amorphous SiO2 with 4.1 OH per 100 Å² of surface, reaction O-[C3H9Si]* + WCl5 → O-WCl4* + [C3H9Si]Cl at a full inhibitor layer of (dimethylamino)trimethylsilane (bound by SiMe3(NMe2) + H* → SiC3H9* + C2H7N; 2.8 per nm²), less one molecule per cell,, 1.45 nm² periodic slab model by rev-vdW-DF2//r²SCAN+rVV10 (remark: not checked against measurements; one patch of a glass that a learned potential made; the slab has a lower form) => ΔE_rxn (separated reactants → adsorbed products) -0.25 eV, ΔE, separated reactants → separated products -0.03 eV
amorphous In-Ga-Zn oxide (In:Ga:Zn = 1:3:2), O atom (bonded to 2 Ga and 1 Zn; 2.67 Å from the defect) at an O vacancy holding one H (charge -1; as H on metal; the missing O was bonded to 1 In and 2 Ga; nearest metals Ga at 1.8 Å, Ga at 2.0 Å, Ga at 2.8 Å, In at 3.0 Å and Zn at 3.3 Å) by HSE06 on r²SCAN geometries (remark: such values missed their lab check; a learned potential made the glass; metals trap two of the electrons, and in HSE06 such forms are almost never as stable as charge +1; includes a lasting rearrangement of the glass) => oxygen-17 quadrupolar coupling C_Q 5.95 MHz
the gas-phase insertion MoH2Cp2 + SiCl2 → MoH(SiHCl2)Cp2 by transition-state theory with Eckart tunneling on r²SCAN-D4//ωB97X-D3(BJ) (remark: the same calculation in ωB97M-V missed its lab check on rates; part of the path wasn't followed, so the barrier may be higher; may be far slower at low pressure) => common logarithm of the high-pressure limiting rate coefficient in cm³ molecule⁻¹ s⁻¹ at 100 °C -14.3, common logarithm of the high-pressure limiting rate coefficient in cm³ molecule⁻¹ s⁻¹ at 200 °C -14.4, common logarithm of the high-pressure limiting rate coefficient in cm³ molecule⁻¹ s⁻¹ at 300 °C -14.4, common logarithm of the high-pressure limiting rate coefficient in cm³ molecule⁻¹ s⁻¹ at 400 °C -14.4
bare Ir(111), surface Ir atom (bonded to 9 Ir, and to C of the adsorbate; 0.1 Å above the adsorbate-free surface's top heavy atom) beside intact adsorbed CH3, coverage 0.98 per nm² by r²SCAN+rVV10 => minimum bond distance r_min(Ir–Ir) 2.73 angstrom, longest Ir–Ir bond length 2.75 angstrom, r(Ir_surf–C_ads) 2.11 angstrom
Zr (space group P63/mmc, no. 194), vacancy-assisted Ag migration, Zr-site substitutional–vacancy pair, vacancy also on the Zr site by DFT (r2SCAN) => magnetic moment of the silver atom in the minimum-energy configuration 0.01 Bohr magnetons, relaxation volume in the lowest-energy state -17.3 Å³, shortest Ag-Zr distance in the lowest-energy state 3.11 angstrom
amorphous oxide of In and Ga in the atomic ratio 3:1, In atom (bonded to 6 O at 2.09 to 2.39 Å), pristine structure from quench run 1 by LAK on r²SCAN geometries (remark: such values missed their lab check, which had only other elements; a learned potential made the glass) => ¹¹⁵In C_Q 292 MHz
an adlayer of atomic Br on Mo(111), 1.2 nm² cell by RPBE//rev-vdW-DF2 => E_form per adsorbate (mean, 0.8 nm⁻², Br2(g) reference) -2.43 eV, E_form per adsorbate (mean, 5.0 nm⁻², Br2(g) reference) -2.50 eV, E_form per adsorbate (mean, 5.8 nm⁻², Br2(g) reference) -2.49 eV, E_form per adsorbate (mean, 6.7 nm⁻², Br2(g) reference) -2.36 eV, E_form per adsorbate (mean, 7.5 nm⁻², Br2(g) reference) -2.18 eV, E_form per adsorbate (mean, 9.2 nm⁻², Br2(g) reference) -1.76 eV
low-density amorphous InGaZnO4 (5.24 g/cm³) with one O atom replaced by F, at an O site with original bond lengths of 1.80 and 1.87 Å (Ga–O) and 1.95 Å (Zn–O) by HSE06 (relaxed in HSE06) (remark: a learned potential made the glass; not checked against measurements; one site in one model) => O-vacancy filling reaction energy vs. ½F2 (q_empty = 0, q_filled = +1, EF at CBM, favorable below zero) -4.05 eV, O-vacancy filling reaction energy vs. ½F2 (q_empty = +2, q_filled = +1, EF at CBM, favorable below zero) -3.99 eV
CH3C(CH)CH on Si-terminated hexagonal MoSi2(10-11) by rev-vdW-DF2 (remark: this method missed its lab check) => E_f (vs. CH4(g), H2(g)) 2.70 eV
gaseous AlCl3(AsH3), name: (arsine)trichloroaluminium by ωB97M-V without VV10//ωB97X-D3(BJ) (remark: not checked against measurements) => electronic contribution to the mean static polarizability 14.5 Å³
carbon–calcium neutral-atom pair in isolation, lowest-lying state found, unrestricted orbitals by scalar-relativistic r²SCAN => ⟨S²⟩ value at R = 1.4 Å 0.00, ⟨S²⟩ value at R = 1.5 Å 0.00, ⟨S²⟩ value at R = 1.6 Å 0.00, ⟨S²⟩ value at R = 1.8 Å 2.01, ⟨S²⟩ value at R = 2 Å 6.00
polar orthorhombic (Pca21) HfO2 with Y on 6.25% of the cation sites, compensating vacancies on 1.56% of the O sites and uncompensated vacancies on 3.12% of the O sites, stress-free, one quasi-random Hf30Y2O61 cell, single domain, axis 1 the long one and 3 along the polarization as counted from fluorite by DFT-PBEsol (remark: not checked against measurements; an electronic state is unsure) => piezoelectric stress constant e33 -1.41 C/m², piezoelectric stress constant e31 -1.19 C/m², piezoelectric stress constant e32 -1.21 C/m², piezoelectric stress constant e15 -0.16 C/m², piezoelectric stress constant e24 0.61 C/m²
perfect crystal of fcc Cu, pulled normal to (111) at 0 K with the lateral lattice held and no shear, in its smallest cell, which allows no slip by DFT-PBEsol (remark: not checked against measurements) => σ_ideal (peak normal tensile stress) 25.9 GPa
adlayer of atomic H on Al/Cu-terminated θ-CuAl2(101), periodic surface cell of 1.41 square nanometres by r²SCAN+rVV10//rev-vdW-DF2 (remark: not checked against measurements) => E_form per adsorbate (mean, 0.7 nm⁻², H2(g) reference) -0.41 eV, E_form per adsorbate (mean, 4.3 nm⁻², H2(g) reference) -0.43 eV, E_form per adsorbate (mean, 6.4 nm⁻², H2(g) reference) -0.33 eV, E_form per adsorbate (mean, 21.3 nm⁻², H2(g) reference) -0.07 eV
clean NiSi(010) (Pnma setting, b the shortest axis), surface Ni atom (bonded to 4 Si, and to C and Ga of the adsorbate; 0.5 Å above the adsorbate-free surface's top heavy atom) beside intact adsorbed GaMe3, at a coverage of 0.89/nm² by r²SCAN+rVV10 (remark: the thin slab distorts; the surface is metastable, as it has a lower form; at best metastable, as a reacted form is lower) => smallest bonded Ni–Si distance 2.31 angstrom, longest Ni-Si bond distance 2.40 angstrom, r(Ni_surf–C_ads) 2.10 angstrom, r(Ni_surf–Ga_ads) 2.50 angstrom
gas-phase dissociative ionization e⁻ + AlMe(OSiMe3) → Al(OSiMe3) + CH3⁺ + 2 e⁻ by r²SCAN-D4//ωB97X-D3(BJ) (remark: not checked against measurements) => thermodynamic energy threshold E_thr at 0 K 11.65 eV